{"compound": "Cl at the Σ7 (321)[-111] symmetric tilt grain boundary in fcc Rh", "system": "most stable site, one solute atom per 0.81 nm²", "method": "r2SCAN", "smallest Cl-Rh spacing around the Cl solute [Å]": 2.35, "Bader charge of the Cl solute [e]": -0.41, "Voronoi volume of the Cl solute [Å^3]": 15.4}